Computed values

## FeMn₂ (100) surface (C2/m), 13.0 Å slab
DFT-PBEsol results
remark: doubtful
total magnetic moment per atom: 0.07 Bohr magnetons per atom

## ScHfTaO6 (P42nm), neutral Ta vacancy, 36-atom cell, from the pure elements
MACE-MPA-0 (machine-learned potential) results
remark: doubtful
defect formation energy: 17.66 eV

## Hg₂MgSe₃ (100) surface (Imm2), 6.5 Å slab
DFT-HSE06 results
computed smallest valence-to-conduction band gap at the same k-point: 2.066 eV

## GaRuSr₄O₈ (Cmmm), neutral Gaᵢ, supercell of 28 atoms
DFT-PBEsol results
remark: not the ground state
computed width of the largest electronic gap close to EF: 0.482 eV
computed HOMO-LUMO energy gap ΔEHL: 0.000 eV

## delafossite CuAlO2 (R-3m), Pt substituting for Al, 1 in 16
DFT-HSE06 results
remark: doubtful
computed width of the largest electronic gap close to EF: 1.352 eV

## GaIn₅Y₆ (100) surface (Cmmm), 7.8 Å slab
DFT-HSE06 results
DOS near EF (about ±0.2 eV): 0.833 states/eV per atom

## Ir₃V (0001) surface (P6₃/mmc), 6.5 Å slab
BLYP results
DOS near EF (about ±0.2 eV): 1.073 states/eV per atom

## GaAgV (P4/nmm)
GAM results
DOS near EF (about ±0.4 eV): 0.515 states/eV per atom

## Cd₃PbS₄ (Cm)
DFT (LDA) results
remark: doubtful: it includes the strain energy of another functional's geometry
formation energy per atom: -0.55 eV per atom

## BST50 (BaSrTi₂O₆) (R3m)
N12 results
electron effective mass m*: 1.02 m₀

## Cr5Al8 (R3m), Si substituting for Al (next to 9 Al and 3 Cr), 1 in 16
DFT-PBEsol results
ΔE_sub: -0.49 eV

## Cu₃MnTe₄ (P-43m)
DFT-HSE06 results
largest local magnetic moment (spin contribution): 4.131 μ_B

## HfNb2Ge, (001) film, about 8 Å thick (on the ordered crystal's own axes)
DFT-HSE06 results
computed energy gap: 0.00 eV

## Bi₂STeI₂, Br_I (site 2 of 2) in a sheet, 1 of 12 replaced
SCAN results
remark: doubtful: it includes the strain energy of another functional's geometry
ΔE_sub: -0.34 eV

## Ta2N (P-31m)
SG4 results
DOS near EF (about ±0.4 eV): 0.373 states/eV per atom

## Sn₃Au₆Pd₇ (P4/mmm), neutral Va_Sn (next to 12 Pd), supercell size: 32 atoms, reference: pure elements
DFT-HSE06 results
remark: doubtful: it includes the strain energy of another functional's geometry
defect formation energy: 3.06 eV

## Bi3Te2S (P-3m1), Ti substituting for Bi (next to 3 Bi), 1 in 18
rVV10 results
ΔE_sub: 1.28 eV

## diarsenic trioxide (As₂O₃), Ge_As (site 2 of 2) in a sheet, 1 of 8 replaced
HLE17 results
remark: doubtful
electron affinity (EA): 5.61 eV

## AgZn2GaSe4 (Pm), Co substituting for Ga, 1 in 4
DFT-HSE06 results
remark: doubtful: the moment doesn't fit the electron count, so bands are partly filled on this k-mesh
computed width of the largest electronic gap close to EF: 0.848 eV
computed HOMO-LUMO energy gap ΔEHL: 0.000 eV
total magnetic moment per cell: 3.25 μ_B
largest local magnetic moment (spin contribution): 2.545 μ_B

## Zn₂CdMg₃Te₃S₃ (Pm)
DFT-HSE06 results
computed energy gap: 1.85 eV

## InAlAsSb (P3m1), (11-20) surface, 10.8 Å film
DFT-PBEsol results
ionization potential: 4.85 eV

## Sn5CdTe3Se3 (P1)
BEEF-vdW results
directional harmonic mean hole mass ⟨1/mh*⟩⁻¹: 0.189 m₀

## Mo₂WTa₂Si₃ (C2/c), Pb_Ta, 1 of 8 replaced
r2SCAN+SOC results
DOS near EF (about ±0.4 eV): 0.507 states/eV per atom

## Ta₂LaBa₃O₉ (P-3m1), Nb_Ta, 1 of 6 replaced
PET-OMAD-S (machine-learned potential) results
ΔE_sub: 0.34 eV